TiSiGe (space group C2/m, no. 12) by revTPSS → calculated electronic band gap 0.0 eV
GeSi2O6 (space group C2), +0.5% biaxial strain in the (001) plane by CHGNet 0.3.0+D3(BJ) (machine-learned potential) → energy relative to the unstrained structure 0.135 meV per atom, half-trace of the in-plane stress tensor (compression negative) 0.317 GPa